Calculated properties

Au₂MnRh₅ (I4/mmm, #139) by DFT-HSE06 (remark: not the ground state) => net magnetization 0.49 μB/atom